Relaxed structures from a DFT study of interstitial O at the P core of the 30° Shockley partial in InP (F-43m)

They can include metastable forms and reference structures, such as a clean host or a free molecule. Learned potentials proposed many of the starting structures, and made any amorphous part.

The defect in the perfect supercell (In288OP288), relaxed in r2SCAN:
577
Lattice="21.7031 -20.4618 0 21.7031 20.4618 0 0 0 16.707" pbc="T T T"
In 24.111 -17.055 -0.001
P 24.111 -14.497 0
In 19.291 -13.643 -0.001
In 26.522 -13.644 0.001
P 19.291 -11.086 -0.001
P 26.521 -11.086 0.003
In 21.701 -10.233 0.001
In 28.933 -10.236 0.005
P 21.699 -7.676 0.002
P 28.895 -7.677 0.023
In 16.881 -6.821 0
In 24.108 -6.822 0.005
In 31.288 -6.815 0.048
P 16.879 -4.263 0
P 24.109 -4.264 0.005
P 31.329 -4.253 0.029
P 38.572 -4.265 0.002
In 12.058 -3.408 -0.001
In 19.29 -3.412 0.002
In 26.518 -3.409 0.011
P 12.058 -0.851 0
P 19.291 -0.854 0
P 26.523 -0.852 0.005
P 33.74 -0.783 0.038
In 7.233 0 -0.002
In 14.469 0.002 0
In 21.702 -0.001 0.001
In 28.933 0.005 0.011
P 7.233 2.558 0
P 14.469 2.559 0
P 28.936 2.562 0.002
In 9.644 3.41 0
In 31.345 3.418 0.003
P 9.642 5.968 0.002
In 12.055 6.816 0.003
P 12.046 9.375 0.016
In 14.448 10.241 0.003
In 33.712 -3.317 0.083
P 14.435 12.793 0.177
P 18.075 12.791 2.038
In 20.495 -17.055 2.087
P 20.495 -14.497 2.088
P 27.73 -14.494 2.09
In 15.675 -13.641 2.087
In 22.906 -13.644 2.089
P 15.675 -11.084 2.087
P 22.905 -11.086 2.09
P 30.137 -11.083 2.096
In 10.855 -10.229 2.084
In 18.086 -10.232 2.088
In 25.316 -10.234 2.092
In 32.545 -10.224 2.104
P 10.858 -7.672 2.082
P 18.084 -7.675 2.088
P 25.302 -7.676 2.099
P 32.531 -7.665 2.12
In 13.268 -6.819 2.086
In 20.494 -6.823 2.09
In 27.706 -6.817 2.114
P 6.03 -4.261 2.083
P 13.264 -4.262 2.087
P 20.495 -4.266 2.09
P 27.717 -4.26 2.104
P 34.944 -4.245 2.129
In 8.441 -3.408 2.085
In 15.675 -3.41 2.088
In 22.905 -3.412 2.093
In 30.124 -3.402 2.116
In 37.364 -3.411 2.093
P 1.203 -0.855 2.084
P 8.44 -0.851 2.087
P 15.675 -0.852 2.088
P 22.908 -0.855 2.089
P 37.372 -0.853 2.089
P 30.134 -0.844 2.104
In 3.614 -0.001 2.085
In 10.851 0.002 2.088
In 18.086 -0.001 2.087
In 25.318 0 2.092
In 32.534 0.038 2.127
In 39.786 -0.004 2.085
P 3.615 2.557 2.087
P 10.851 2.559 2.089
P 18.088 2.556 2.084
P 25.321 2.557 2.086
P 32.546 2.588 2.103
P 39.787 2.554 2.086
In 6.027 3.41 2.088
In 13.263 3.411 2.089
In 20.498 3.409 2.083
In 27.731 3.413 2.09
In 34.967 3.412 2.088
P 13.264 5.969 2.091
P 20.501 5.966 2.075
P 27.734 5.97 2.083
P 34.967 5.969 2.087
In 8.438 6.821 2.092
In 15.677 6.822 2.084
In 22.912 6.82 2.079
In 30.144 6.826 2.086
P 15.674 9.379 2.079
P 22.913 9.377 2.072
P 30.147 9.382 2.082
In 18.085 10.235 2.068
In 25.323 10.232 2.077
P 25.327 12.789 2.073
In 20.489 13.637 2.066
In 27.736 13.644 2.08
P 20.493 16.195 2.079
In 22.905 17.049 2.081
In 34.939 -6.805 2.229
P 21.71 12.787 4.148
In 16.892 13.639 4.142
P 21.702 -17.906 4.175
In 24.113 -17.053 4.176
P 16.879 -14.496 4.175
P 24.113 -14.495 4.177
In 19.29 -13.644 4.176
In 26.524 -13.642 4.179
P 12.059 -11.082 4.174
P 19.29 -11.086 4.177
P 26.521 -11.084 4.181
In 14.47 -10.231 4.175
In 21.7 -10.233 4.179
In 28.931 -10.23 4.185
P 14.469 -7.673 4.175
P 21.694 -7.676 4.181
P 28.922 -7.672 4.195
In 9.656 -6.818 4.17
In 16.88 -6.822 4.177
In 24.102 -6.821 4.187
In 31.329 -6.814 4.208
P 9.649 -4.26 4.173
P 16.879 -4.264 4.177
P 24.106 -4.263 4.184
P 31.339 -4.256 4.199
P 38.58 -4.265 4.174
In 4.824 -3.409 4.171
In 12.059 -3.408 4.175
In 19.29 -3.414 4.178
In 26.514 -3.406 4.192
In 33.748 -3.394 4.217
P 4.823 -0.851 4.173
P 12.058 -0.851 4.176
P 19.292 -0.857 4.174
P 40.993 -0.855 4.174
P 26.519 -0.849 4.185
P 33.752 -0.838 4.197
In -0.002 -0.002 4.173
In 7.234 0.002 4.175
In 14.47 0 4.177
In 21.702 -0.004 4.176
In 28.928 0.007 4.19
In 36.168 0.002 4.179
P 7.234 2.559 4.176
P 14.47 2.558 4.177
P 21.706 2.553 4.169
P 28.934 2.564 4.182
P 36.17 2.559 4.178
In 9.646 3.412 4.177
In 16.883 3.406 4.172
In 24.116 3.409 4.173
In 31.341 3.429 4.19
In 38.583 3.409 4.175
P 9.646 5.97 4.179
P 16.885 5.963 4.168
P 24.12 5.965 4.165
P 31.346 5.982 4.18
In 12.058 6.822 4.179
In 19.296 6.818 4.163
In 26.53 6.822 4.17
In 33.762 6.823 4.175
P 12.057 9.381 4.184
P 19.298 9.375 4.151
P 26.534 9.378 4.163
In 14.471 10.225 4.172
In 21.709 10.229 4.159
In 28.943 10.234 4.169
P 14.482 12.782 4.249
P 28.95 12.791 4.163
In 24.12 13.642 4.159
P 24.116 16.199 4.168
In 19.289 17.049 4.169
P 20.508 5.957 6.245
P 15.688 9.367 6.249
P 22.924 9.372 6.241
In 18.098 10.224 6.242
P 18.108 12.782 6.219
P 25.349 12.788 6.234
In 20.516 13.64 6.24
In 27.752 13.646 6.25
In 20.496 -17.054 6.263
P 20.496 -14.496 6.264
P 27.732 -14.492 6.266
In 15.674 -13.642 6.264
In 22.907 -13.643 6.265
P 15.674 -11.085 6.264
P 22.906 -11.085 6.267
P 30.143 -11.081 6.271
In 10.854 -10.229 6.262
In 18.085 -10.233 6.265
In 25.316 -10.232 6.27
P 10.855 -7.671 6.261
P 18.082 -7.675 6.266
P 25.31 -7.674 6.273
P 32.552 -7.668 6.287
In 13.265 -6.82 6.263
In 20.492 -6.822 6.269
In 27.718 -6.817 6.281
In 34.966 -6.817 6.307
P 6.034 -4.259 6.259
P 13.263 -4.262 6.264
P 20.492 -4.265 6.269
P 27.723 -4.26 6.278
P 34.961 -4.258 6.296
In 8.444 -3.406 6.261
In 15.674 -3.411 6.265
In 22.902 -3.41 6.272
In 30.133 -3.404 6.285
In 37.376 -3.413 6.266
P 1.206 -0.853 6.261
P 15.674 -0.854 6.265
P 22.905 -0.853 6.268
P 37.375 -0.855 6.266
P 8.442 -0.849 6.263
P 30.137 -0.846 6.277
In 3.617 0.001 6.262
In 10.853 0.002 6.264
In 18.087 -0.008 6.263
In 25.314 0.003 6.272
In 32.547 0.011 6.284
In 39.787 -0.003 6.263
P 18.091 2.547 6.256
P 3.617 2.559 6.264
P 10.853 2.56 6.265
P 25.318 2.56 6.266
P 32.55 2.568 6.273
P 39.787 2.555 6.264
In 6.029 3.412 6.265
In 13.265 3.411 6.265
In 20.501 3.402 6.257
In 27.728 3.416 6.269
In 34.965 3.412 6.267
P 13.266 5.969 6.266
P 27.731 5.973 6.263
P 34.965 5.969 6.264
In 8.441 6.823 6.268
In 15.682 6.81 6.258
In 22.916 6.816 6.252
In 30.141 6.83 6.267
P 30.144 9.386 6.261
In 10.852 10.235 6.275
In 25.332 10.231 6.251
P 20.501 16.197 6.256
In 22.912 17.051 6.258
In 9.651 -6.818 8.35
In 4.83 -3.404 8.348
In -0.001 -0.001 8.35
In 16.886 3.391 8.345
P 16.896 5.943 8.334
P 24.115 5.969 8.347
In 19.305 6.802 8.333
P 19.321 9.355 8.313
P 26.529 9.382 8.345
In 14.481 10.218 8.332
In 21.726 10.224 8.33
In 28.939 10.237 8.349
P 21.773 12.78 8.294
P 28.943 12.794 8.347
In 16.907 13.638 8.302
In 24.166 13.646 8.323
P 24.124 16.203 8.345
In 19.297 17.047 8.347
P 21.702 -17.905 8.351
In 24.114 -17.052 8.352
P 16.879 -14.496 8.352
P 24.114 -14.494 8.354
In 19.29 -13.644 8.353
In 26.525 -13.641 8.355
P 12.058 -11.082 8.351
P 19.29 -11.086 8.354
P 26.525 -11.083 8.357
In 14.469 -10.231 8.352
In 21.7 -10.233 8.355
In 28.936 -10.23 8.359
P 14.468 -7.674 8.352
P 21.697 -7.675 8.357
P 28.929 -7.672 8.364
In 16.878 -6.821 8.355
In 24.106 -6.821 8.361
In 31.339 -6.817 8.372
P 9.647 -4.26 8.351
P 16.878 -4.264 8.355
P 24.108 -4.263 8.36
P 31.343 -4.259 8.37
P 38.587 -4.267 8.35
In 12.058 -3.409 8.352
In 19.289 -3.411 8.357
In 26.517 -3.407 8.363
In 33.754 -3.402 8.384
P 12.057 -0.852 8.353
P 19.29 -0.854 8.355
P 40.995 -0.856 8.35
P 4.826 -0.847 8.35
P 26.521 -0.85 8.36
P 33.755 -0.845 8.367
In 7.237 0.004 8.352
In 14.468 -0.002 8.353
In 21.7 -0.001 8.356
In 28.931 0.006 8.363
In 36.171 -0.002 8.356
P 7.236 2.561 8.353
P 14.469 2.555 8.353
P 21.702 2.556 8.351
P 28.934 2.563 8.357
P 36.17 2.556 8.354
In 9.647 3.413 8.354
In 24.112 3.412 8.354
In 31.345 3.418 8.36
In 38.582 3.408 8.352
P 9.649 5.971 8.355
P 31.347 5.975 8.354
In 12.061 6.823 8.355
In 26.526 6.824 8.35
In 33.76 6.822 8.353
P 12.063 9.381 8.359
P 14.496 12.776 8.354
P 18.245 12.752 10.288
In 20.495 -17.055 10.44
P 20.496 -14.497 10.441
P 27.732 -14.491 10.443
In 15.674 -13.643 10.441
In 22.907 -13.643 10.442
P 15.674 -11.085 10.441
P 22.907 -11.085 10.443
P 30.147 -11.081 10.445
In 10.853 -10.229 10.439
In 18.085 -10.233 10.442
In 25.318 -10.232 10.445
P 10.854 -7.671 10.439
P 18.083 -7.675 10.443
P 25.313 -7.674 10.448
In 13.264 -6.819 10.441
In 20.493 -6.822 10.445
In 34.974 -6.819 10.419
P 6.032 -4.259 10.438
P 13.263 -4.262 10.441
P 20.494 -4.265 10.445
In 8.442 -3.407 10.439
In 15.674 -3.41 10.443
In 22.904 -3.41 10.447
In 37.377 -3.421 10.443
P 8.441 -0.85 10.441
P 15.674 -0.852 10.443
P 22.906 -0.853 10.445
P 37.376 -0.861 10.442
P 1.21 -0.848 10.438
In 3.62 0.004 10.439
In 10.852 0.001 10.441
In 18.085 -0.001 10.444
In 25.316 0.002 10.447
In 39.786 -0.005 10.439
P 3.618 2.561 10.441
P 10.852 2.559 10.442
P 18.086 2.556 10.443
P 25.318 2.559 10.442
P 32.551 2.565 10.446
P 39.787 2.554 10.44
In 6.03 3.413 10.441
In 13.263 3.41 10.441
In 20.497 3.408 10.44
In 27.729 3.414 10.445
In 34.966 3.409 10.443
P 13.267 5.967 10.442
P 20.5 5.965 10.434
P 27.731 5.972 10.439
P 34.966 5.967 10.441
In 8.441 6.823 10.443
In 15.692 6.785 10.42
In 22.91 6.821 10.435
In 30.142 6.827 10.441
P 15.717 9.332 10.386
P 22.915 9.378 10.43
P 30.144 9.384 10.438
In 10.856 10.236 10.449
In 18.125 10.202 10.4
In 25.326 10.234 10.434
P 25.332 12.792 10.433
In 20.613 13.647 10.38
In 27.741 13.646 10.437
P 20.511 16.201 10.434
In 22.918 17.058 10.435
P 32.555 -7.666 10.454
In 27.722 -6.82 10.45
P 27.723 -4.262 10.451
P 34.958 -4.259 10.471
In 30.13 -3.403 10.45
P 30.138 -0.846 10.45
In 32.55 0.009 10.454
P 14.732 12.703 12.285
In 17.09 13.614 12.35
P 21.702 -17.906 12.528
In 24.113 -17.052 12.529
P 16.879 -14.497 12.529
P 24.113 -14.495 12.53
In 19.29 -13.644 12.529
In 26.525 -13.642 12.531
P 12.058 -11.083 12.527
P 19.29 -11.086 12.53
P 26.525 -11.084 12.533
In 14.469 -10.231 12.528
In 21.701 -10.233 12.531
In 28.937 -10.232 12.532
P 14.469 -7.673 12.529
P 21.699 -7.676 12.533
P 28.929 -7.673 12.538
In 9.65 -6.818 12.527
In 16.879 -6.821 12.531
In 24.108 -6.821 12.535
In 31.333 -6.803 12.528
P 9.647 -4.26 12.528
P 16.879 -4.263 12.531
P 24.11 -4.264 12.536
P 31.328 -4.252 12.546
P 38.587 -4.296 12.517
In 4.825 -3.408 12.526
In 12.058 -3.408 12.53
In 19.29 -3.411 12.533
In 26.52 -3.408 12.539
P 4.823 -0.85 12.528
P 12.058 -0.851 12.53
P 19.291 -0.854 12.532
P 26.522 -0.851 12.536
P 40.994 -0.856 12.526
P 33.754 -0.845 12.541
In -0.001 -0.002 12.527
In 7.235 0.001 12.529
In 14.469 0.002 12.531
In 21.701 0 12.533
In 28.933 0.004 12.538
In 36.172 -0.006 12.533
P 7.234 2.559 12.53
P 14.469 2.559 12.531
P 21.703 2.557 12.529
P 28.935 2.561 12.532
P 36.17 2.553 12.53
In 9.645 3.41 12.531
In 16.881 3.412 12.532
In 24.114 3.412 12.53
In 31.345 3.418 12.533
In 38.582 3.406 12.529
P 9.645 5.968 12.531
P 16.88 5.97 12.533
P 24.116 5.969 12.524
P 31.348 5.975 12.528
In 12.056 6.821 12.531
In 19.293 6.819 12.522
In 26.526 6.824 12.527
In 33.761 6.822 12.528
P 12.069 9.378 12.532
P 19.297 9.377 12.517
P 26.529 9.381 12.523
In 14.506 10.17 12.464
In 21.708 10.233 12.517
In 28.939 10.235 12.526
P 21.718 12.791 12.519
P 28.943 12.792 12.526
In 24.127 13.643 12.525
P 24.118 16.201 12.525
In 19.286 17.048 12.522
In 33.735 -3.402 12.552
O 14.463 13.345 13.703
In 20.493 -17.057 14.617
P 20.495 -14.498 14.618
P 27.729 -14.495 14.62
In 15.675 -13.642 14.617
In 22.906 -13.645 14.618
P 15.675 -11.085 14.617
P 22.907 -11.087 14.62
P 30.142 -11.084 14.621
In 10.854 -10.229 14.615
In 18.086 -10.232 14.618
In 25.317 -10.233 14.621
P 10.855 -7.672 14.615
P 18.084 -7.675 14.619
P 25.312 -7.675 14.623
In 13.265 -6.819 14.617
In 20.495 -6.822 14.621
In 27.721 -6.818 14.625
P 6.031 -4.26 14.615
P 13.263 -4.262 14.618
P 20.495 -4.265 14.621
P 27.723 -4.261 14.629
In 37.363 -3.458 14.613
In 8.442 -3.408 14.616
In 15.674 -3.409 14.619
In 22.905 -3.411 14.623
In 30.131 -3.403 14.641
P 1.204 -0.855 14.615
P 8.441 -0.85 14.617
P 15.674 -0.852 14.619
P 22.908 -0.854 14.621
P 37.372 -0.883 14.613
P 30.138 -0.847 14.629
In 3.615 -0.001 14.616
In 10.852 0.002 14.618
In 18.085 -0.001 14.62
In 25.318 0.001 14.624
In 32.546 0.013 14.627
In 39.778 -0.01 14.613
P 39.785 2.55 14.617
P 3.615 2.557 14.617
P 10.852 2.56 14.619
P 18.087 2.557 14.618
P 25.32 2.558 14.618
P 32.551 2.569 14.621
In 6.027 3.409 14.618
In 13.264 3.413 14.619
In 20.498 3.41 14.616
In 27.73 3.413 14.62
In 34.966 3.411 14.618
P 13.263 5.971 14.62
P 20.499 5.967 14.611
P 27.733 5.97 14.614
P 34.966 5.968 14.616
In 8.437 6.819 14.619
In 15.672 6.836 14.622
In 22.91 6.822 14.611
In 30.143 6.826 14.617
P 15.662 9.395 14.616
P 22.912 9.379 14.606
P 30.145 9.382 14.614
In 10.858 10.212 14.627
In 18.08 10.238 14.598
In 25.323 10.232 14.611
P 18.075 12.794 14.572
P 25.33 12.789 14.612
In 20.491 13.635 14.607
In 27.738 13.645 14.614
P 20.494 16.194 14.61
In 22.905 17.049 14.612
P 32.467 -7.686 14.651
P 34.898 -4.149 14.705
In 34.714 -6.64 15.072
P 21.7 -17.908 16.705
P 16.88 -14.495 16.705
P 12.06 -11.083 16.703
In 14.47 -10.231 16.705
P 14.471 -7.673 16.705
In 9.651 -6.818 16.703
P 9.648 -4.261 16.704
In 4.822 -3.41 16.702
P 4.822 -0.852 16.704
P 40.989 -0.858 16.702
In 36.177 -0.002 16.701
P 21.704 2.556 16.703
P 36.173 2.557 16.705
In 16.88 3.412 16.705
In 24.115 3.411 16.705
In 38.583 3.41 16.704
P 16.881 5.969 16.703
P 24.117 5.968 16.699
P 31.349 5.975 16.705
In 19.292 6.823 16.697
In 26.527 6.822 16.702
In 33.762 6.822 16.705
P 19.289 9.38 16.686
P 26.53 9.379 16.698
In 21.702 10.23 16.693
In 28.94 10.234 16.701
P 21.707 12.787 16.69
P 28.943 12.791 16.701
In 16.838 13.646 16.654
In 24.117 13.642 16.695
P 24.113 16.199 16.7
In 19.286 17.046 16.698
In 21.698 20.458 16.703
